tetragonal lanthanum thorium nitride (LaTh<sub>4</sub>N<sub>5</sub>) (I4/m)
functional: derived from the RPA on the volume (on r2SCAN's orbitals)
mass of Th per volume by the RPA: 8.88 g/cm³